Computed values

At the PBEsol level, trigonal Pd3MgCu2 in P-3m1 shows an elastic stiffness constant C33 of 281.8 GPa, an elastic stiffness constant C44 of 54.56 GPa, a direction-averaged Drude plasma frequency of 6.518 eV, a free-carrier plasma energy in the ab plane of 6.645 eV, an unscreened plasma frequency along c of 6.257 eV and a mean ρ0 × λ over crystal directions of 8.941 10⁻¹⁶ Ω m².
According to rVV10, monoclinic ordered Al0.5In0.5SiS3 in Cm has a mean separation ⟨d⟩ between indium and its 4 closest neighbors of 2.765 Å and a mean separation ⟨d⟩ between aluminum and its 4 closest neighbors of 2.463 Å.
Measurements on unstrained BeSe (F-43m) find a band gap of 4.2 eV. According to HSE06, tetragonal beryllium selenide in P42/mnm (under uniaxial strain of -1% in the [001] direction) has a calculated electronic band gap of 3.73 eV.
At the DD-r2SCANH level, trigonal CsScCdBr6 in P312 (lattice fixed to that of CsScCdCl6) shows a calculated electronic band gap of 5.90 eV.
According to MACE-MPA-0 (machine-learned potential), monoclinic ordered LaAl0.25Ga0.75 in Cm (remark: doubtful: the cell is unstable against strain in DFT) has a bulk elastic modulus of 36 GPa.
According to HSE06, Ag2SrSnCl6 in R3 has a calculated electronic band gap of 4.28 eV.
At the LDA+SOC level, rhombohedral BaPdAgIn in R3m shows a D(E) averaged from about 0.2 eV below to about 0.2 eV above EF of 0.579 states/eV per atom and a ⟨vF⟩ of 5.493 10⁵ m/s.
At the r2SCAN+rVV10 level, orthorhombic Rb2SnAs2 in Ibam shows a formation energy of -0.55 eV/atom.